According to DFT-PBE, neutral Al on the Hf site (Al_Hf) (14-fold site) in Hf3Zr3Al2N2 (#38) (30-atom cell, from the pure elements) (remark: doubtful: it includes the strain energy of another functional's geometry) has an energy of formation of 1.45 eV.

According to r2SCAN+rVV10, I replacing S (I_S) in CuBiSCl2 (#63) (1 in 6) (remark: doubtful: it includes the strain energy of another functional's geometry) has an energy of substitution of 1.16 eV.

At the DFT-PBEsol level, the (11-20) surface of HgZnS2 (P3m1) (7.9 Å film) shows a CBM depth below vacuum of 4.38 eV.

At the PBE+D3(BJ) level, a sheet of GaSBr (Pmmn) (2 layers) shows a mean nearest-neighbor separation of 2.459 Å, a vertical distance between the top and bottom atoms of 13.32 Å and an average layer-to-layer distance of 7.737 Å.